First-principles data

PBEsol gives the Nb$_{\mathrm{Zr}}$ defect in N1 Zr2 (P4$_2$/mnm) (6.25% Nb doping) a unit cell dimension a of 5.351 Å, a c of 3.264 Å, a mean dopant-site bond length (CN = 3) of 2.193 Å and a volumetric strain based on volume per atom of -1.113 %.

r2SCAN gives the (11$\bar{2}$0) facet of Ge3 Si2 Sn1 (P3m1) (4.0 Å slab, dangling bonds saturated with H) an E$_{vac}$ − E$_{VBM}$ of 5.1 eV.

RPBE+D3 predicts that the Te$_{\mathrm{I}}$ defect (4-fold site) in I2 Li4 Se2 Sr1 (P4/mmm) (1 of 8 replaced) has a total magnetic moment per cell of 0.997 μB and a largest local magnetic moment (spin contribution) of 0.329 μB.

r2SCAN predicts that TiO2 (Fd-3m) has a unit cell dimension a of 8.360 Å.

PBE0@PBE gives ordered Ga$_{0.75}$Al$_{0.25}$As (Cm) a calculated widest band gap in the vicinity of the Fermi level of 1.744 eV and a calculated gap between the highest occupied and lowest unoccupied levels of 1.744 eV. In experiments on Ga0.75Al0.25As (alloy, F-43m), the band gap is 1.81 eV (film, 300 K, direct, reflectivity).

PBE predicts that the (010) surface of Lu2Sc3N5 (Immm) (9.2 Å film) has a calculated smallest valence-to-conduction band gap at the same k-point of 0.183 eV.

PBEsol gives the (11$\bar{2}$0) facet of Co1 Cu1 (P$\bar{6}$m2) (slab thickness = 8.6 Å) an E$_{surf}$ of 2.3 J/m2.

PBEsol predicts that the (110) facet of rocksalt scandium phosphide (Fm$\bar{3}$m) (slab thickness = 3.7 Å) has a calculated E$_{gap}$ of 0.7 eV. In experiments on bulk ScP (Fm-3m), the band gap is 1.1 eV (p to d gap).

PBEsol predicts that the (100) surface of RhCuF8 (Imm2) (9.3 Å film) has a largest local magnetic moment (spin contribution) of 1.917 μB.

PBEsol predicts that Co2 In1 Sb1 (P2$_1$) has a formation energy per atom of 0.1 eV atom⁻¹.

PBEsol predicts that TiSnSe4 (Imma) has a unit cell dimension a of 7.013 Å, a unit-cell parameter b of 7.681 Å, a c of 10.73 Å, a mass per unit volume of 5.544 g cm⁻³, an average nearest-neighbor distance ⟨d$_{NN}$⟩ of 2.584 Å and a closest atom–atom distance of 2.548 Å.

rev-vdW-DF2 gives a 2D slab of cobalt(II) iodide (P$\bar{3}$m1) (thickness of 2 layers) a magnetization M of 0.3 Bohr magnetons per atom.